DFT results

amorphous SiO2 with a surface OH density of 4.1 nm⁻², etch step (*O)3SiF + HCl(g) + NH3(g) → (*O)2SiClF + *OH + NH3(g) (HCl breaking the Si-O back bond, with NH3 as the proton's relay), Si center, neighbors before reaction F (1.58 Å), O (1.60 Å), O (1.61 Å) and O (1.63 Å), scission of the 1.63 Å bond, 1.45 nm² cell / HSE06-D3(BJ)//r2SCAN+rVV10 (remark: r2SCAN+rVV10 missed its lab check on barriers; a higher saddle may lie on the way; one patch of a glass that a learned potential made; one site of one small amorphous model; the reference surface relaxed to a lower form; the saddle covers only a later part of the step; the surface is metastable, as it has a lower form) / energy of the transition state with respect to the infinitely separated reactants -0.14 eV